Formula	Space group	System	Method	Remark	Result
AlMe2Cl adsorbate on Si(100)-(2×1) with every dimer atom carrying one F	-	0.85 intact molecules per nm²	r2SCAN+rVV10	at best metastable, as a reacted form is lower in r2SCAN+rVV10	slab deformation energy 0.22 eV; molecular deformation energy on adsorption 0.18 eV; interaction energy of the deformed adsorbate and surface -1.32 eV; nonlocal dispersion contribution to the adsorption energy -0.38 eV
the gas-phase reaction GeMe3(NHtBu) → GeMe3 + NHtBu	-	-	ωB97M-V//PBE0-D3(BJ)	not checked against measurements	DH_298 (bond dissociation enthalpy) 343.3 kJ/mol; ΔG (298 K, 1 bar) 286 kJ/mol; ΔG (500 K, 1 bar) 245 kJ/mol; ΔG (700 K, 1 bar) 205 kJ/mol
SiH2Cl(ads) → SiH2(ads) + Cl(ads) on tetragonal MoSi2(110) (Mo/Si termination)	-	-	rev-vdW-DF2	-	d_TS(Si-Cl), breaking bond 2.25 Å; TS imaginary mode frequency with a frozen slab (absolute value) 29 cm-1; Q_ads^TS (Bader, net) -0.43 e; ZPE difference between transition state and initial state -0.02 eV
gas-phase reaction SiH3OCH(CH2N(CH3)2)(CH3) → SiHOCH(CH2N(CH3)2)(CH3) + H2	-	-	ωB97M(2)//PBE0-D3(BJ)	not checked against measurements	ΔH_rxn at 298 K 115.1 kJ/mol
bare anatase TiO2(101)	-	ordered monolayer of the carboxylic acid C7H6O2 (R-COOH → RCOO* + H*, R = phenyl, H* on a surface anion), 5.17 molecules per nm², 2 per cell	r2SCAN+rVV10 on rev-vdW-DF2 geometries	not checked against measurements; protons moved, so the layer isn't quite the equation's product	monolayer formation energy per molecule from the uncoated substrate and the vapor (negative values favorable) -1.52 eV
Si0.5Ge0.5(100)-(2×1) slab whose dimer atoms each carry one H	-	surface Si atom (bonded to 2 Si and Ge, and to O of the adsorbate; 1.3 Å below the adsorbate-free surface's top heavy atom) beside reacted RuO4 (split into O3Ru (on Ge and Si) and O (on Si)), 0.82 nm⁻² coverage	r2SCAN ΔSCF on r2SCAN+rVV10 geometries	its lab check passed, but had no case like this; one random arrangement of the alloy; other products may be lower	silicon 2p3/2 ionisation energy referred to the adsorbate-free surface's vacuum level after calibration against a single measured line 104.77 eV; Si 2p3/2 core-level shift with respect to the substrate line 0.82 eV; ΔBE_initial(Si 2p3/2) vs. substrate peak 0.46 eV; final-state relaxation term in BE(Si 2p3/2) − BE(substrate Si 2p3/2) 0.36 eV
otherwise H-terminated 4H-SiC(0001)	-	reaction SiH3* + H* → SiH2* + H2(g) (elimination from an adsorbed fragment; the group's H leaves with the other site's H, and its Si atom bonds to that site) at two neighbouring top atoms (Si-SiH3 and Si-H), slab area 0.98 nm² per cell	transition-state theory on HSE06-D3(BJ)//r2SCAN+rVV10 with a CCSD(T) cluster correction	not checked against measurements	log₁₀ k at 1100 °C (barrier crossing, k in s⁻¹) 0.6; log₁₀ k at 1350 °C (barrier crossing, k in s⁻¹) 2.5; log₁₀ k at 1600 °C (barrier crossing, k in s⁻¹) 3.9
free-standing rock-salt (Fm-3m) MgO(210) slab with 16 cation layers	-	4 adsorbed H2O per face in a 2×1 cell (39 Å²)	r2SCAN+rVV10	not checked against measurements	⟨q_Bader⟩ of cations in cation layer 7 (surface layer = 1, average of both faces) 1.67 e; ⟨q_Bader⟩ of cations in cation layer 8 (surface layer = 1, average of both faces) 1.67 e
IrSi	Pnma, No. 62	isolated [100] nanowire with a diameter of 0.95 nm, made, 28 atoms per unit cell, composition Ir14Si14	r2SCAN	-	bond deficit of the ideal cut normalised to the bulk bond count (r_cut = 2.89 Å) 21 %; fraction of atoms with CN < CN_bulk in the ideal bulk-truncated structure 71 %
the gas-phase reaction TiMe(NMe2)3 → TiMe(NMe2)2 + NMe2	-	-	a collision-limit estimate on ωB97M(2)//PBE0-D3(BJ)	not checked against measurements	upper bound on log10(k∞/s⁻¹) at 200 °C -18.0; upper bound on log10(k∞/s⁻¹) at 300 °C -11.3; upper bound on log10(k∞/s⁻¹) at 400 °C -6.5
adsorbate-free GaN(11-20)	-	reaction Zn (adatom) + Ga (top layer) → Zn (top layer) + Ga (adatom) (an adatom's exchange into the top layer), periodic surface cell, 1.14 nm²	RPBE//r2SCAN+rVV10	not checked against measurements	reaction barrier 1.71 eV; activation energy for the back reaction 1.45 eV
Pt2Al3	P-3m1, No. 164	off-center N on the Pt site	LAK + defect scattering theory	not checked against measurements	isotropic average of the dilute-limit defect resistivity per at.% 34.9 μΩ cm per at.%